r2SCAN meta-GGA run on tetragonal Sr₂NiIr₃Ga₄ (P-4m2) finished: states at Fermi level with spin-orbit coupling = 0.40 per eV per atom
r2SCAN meta-GGA run on tetragonal CoPtP (P4/nmm) finished: states at Fermi level with spin-orbit coupling = 0.25 per eV per atom, cohesive energy with spin-orbit coupling = 4.79 eV/atom
r2SCAN meta-GGA run on cubic Ba₃Ir₄Zn₄ (I-43m) finished: states at Fermi level with spin-orbit coupling = 0.07 per eV per atom
r2SCAN meta-GGA run on monoclinic Y₄Pt₂Ga₅ (P2/m) finished: states at Fermi level with spin-orbit coupling = 0.51 per eV per atom
r2SCAN meta-GGA run on Rh2PtSn2 (Cmc21) finished: states at Fermi level with spin-orbit coupling = 0.43 per eV per atom
r2SCAN+rVV10 run on monoclinic Ta₄MoSe₁₀ (Cm) finished: states at Fermi level with spin-orbit coupling = 0.24 per eV per atom
r2SCAN+rVV10 run on monoclinic Sn₆TeSe₃S₂ (C2/m) finished: states at Fermi level with spin-orbit coupling = 0.04 per eV per atom
r2SCAN meta-GGA run on tetragonal YPt₂Zn₂ (I4/mmm) finished: states at Fermi level with spin-orbit coupling = 0.41 per eV per atom, cohesive energy with spin-orbit coupling = 4.33 eV/atom
r2SCAN meta-GGA run on UTcS3 (Pnma) finished: states at Fermi level with spin-orbit coupling = 0.48 per eV per atom
r2SCAN meta-GGA run on tetragonal FrInSn (P4/nmm) finished: states at Fermi level with spin-orbit coupling = 0.23 per eV per atom
r2SCAN meta-GGA run on orthorhombic YHfCu (Cmcm) finished: states at Fermi level with spin-orbit coupling = 0.66 per eV per atom, cohesive energy with spin-orbit coupling = 4.77 eV/atom
r2SCAN meta-GGA run on L12 Pd3Pt (Pm-3m) finished: states at Fermi level with spin-orbit coupling = 1.49 per eV per atom